formula	system	method	remark	result
amorphous SiO2 surface with an OH density of 4.1 nm⁻²	reaction O-H* + Hf(MeCp)2Me(OMe) → O-Hf(MeCp)2Me* + MeOH (Hf(MeCp)2Me(OMe) = methoxo(methyl)bis(methylcyclopentadienyl)hafnium) at a full inhibitor layer of (dimethylamino)trimethylsilane (bound by SiMe3(NMe2) + H* → SiC3H9* + C2H7N; 2.8 per nm²), less one molecule per cell,, slab cell with a surface area of 1.45 nm²	rev-vdW-DF2//r2SCAN+rVV10	not checked against measurements; one patch of a glass that a learned potential made; the separated products may be too high; the slab has a lower form	reaction energy including product desorption, relative to the separated reactants 0.44 eV
reaction Al(Me-amd)(CH3)2* → Al(CH3)2* + Me-amd* on Ru(10-11)	Me-amd: N,N'-dimethylacetamidinate	r2SCAN+rVV10//rev-vdW-DF2	this method puts whole depositions too far uphill	reaction energy relative to isolated adsorbed species, without coadsorbate interactions -0.21 eV
W(110) surface covered by half a monolayer of oxygen on triply coordinated sites in a (2×1) pattern	reaction Hf(NMe2)4 → C8H23HfN4* + H* (by C-H scission, on the surface's metal atoms; Hf(NMe2)4 = tetrakis(dimethylamido)hafnium), slab cell with a surface area of 1.13 nm²	RPBE//r2SCAN+rVV10	not checked against measurements	ΔE, separated reactants → adsorbed products 0.86 eV
conversion of adsorbed Rh(CH2CHCH2)2 and adsorbed oxygen into adsorbed Rh(CH2CHCH2) and adsorbed CH2CHCH2O on Rh(111)	-	rev-vdW-DF2	this method puts whole depositions too far uphill	reaction energy relative to isolated adsorbed species, without coadsorbate interactions 0.54 eV
β-Si3N4(0001) with 6.0 OH and 6.0 NH per nm²	etch step (*N)SiF3 + HF(g) + NH3(g) → *NH + NH3(g) + SiF4(g) (HF breaking the last Si-N back bond, with NH3 as the proton's relay; once the site has reacted with 2 HF), 1.50 nm² cell	HSE06-D3(BJ)//r2SCAN+rVV10	not checked against measurements; the surface is metastable, as it has a lower form	energy of reaction for infinitely separated reactants and products -0.53 eV; ΔE_rxn (separated reactants → separated products, best site found) -0.64 eV; reaction energy before product desorption (relative to isolated reactants) -1.50 eV; ΔE_des for removal of both gas-phase products 0.97 eV
reaction Ir(EtCp)(cod)* → Ir(cyclo[CCH2CH2CHCHCH2CH2CH])(EtCp)* + H* on Si-terminated IrSi(011) (axes b < a < c)	cod: 1,5-cyclooctadiene	RPBE//rev-vdW-DF2	this method puts whole depositions too far uphill	reaction energy relative to isolated adsorbed species, without coadsorbate interactions -0.21 eV
reaction Ni(Cp)* + H* → Ni* + CpH* on Ni-terminated δ-Ni2Si(100) (axes b < a < c)	-	rev-vdW-DF2	this method puts whole depositions too far uphill	reaction energy relative to isolated adsorbed species, without coadsorbate interactions -0.03 eV
GaN(000-1) with H background coverage around the reaction site	reaction CH3* + H* → CH4(g) (recombinative desorption) at two neighbouring top atoms (N-CH3 and N-H), fractional H surface coverage 0.75, slab supercell with 1.05 nm² surface area per side	rev-vdW-DF2//r2SCAN+rVV10	not checked against measurements; its electronic state is in doubt	energy of reaction to the adsorbed products (desorption not included) 3.65 eV; ΔE_des of the gaseous product 0.16 eV
elementary step MoF5* + * → MoF4* + F* on Mo(321)	-	optB88-vdW//rev-vdW-DF2	this method puts whole depositions too far uphill	reaction energy relative to isolated adsorbed species, without coadsorbate interactions -1.43 eV
elementary step CH3N(CH3)CH2C(CH2)O* + * → CH3N(CH3)CHC(CH2)O* + H* on Cu(111)	-	RPBE//rev-vdW-DF2	not checked against measurements	reaction energy relative to isolated adsorbed species, without coadsorbate interactions 0.28 eV
hydrogenated amorphous SiCN with 39 atomic percent hydrogen (simulated as Si36N22C28H54)	reaction Si-C + CH3OH → Si-OCH3 + H-C of one molecule with one Si-C bond, average of 3 typical bonds	rev-vdW-DF2 on r2SCAN+rVV10 geometries	the same calculation in r2SCAN+rVV10 missed its lab check on reaction energies; the glass is a bond-switching model; many such bonds gave no path	energy of reaction from the separated gas molecule and glass, negative when energetically favored 0.80 eV
elementary step CH3C(C)CH* + * → CH3C(C)C* + H* on Ni(111)	-	optB88-vdW//rev-vdW-DF2	not checked against measurements	reaction energy relative to isolated adsorbed species, without coadsorbate interactions 0.15 eV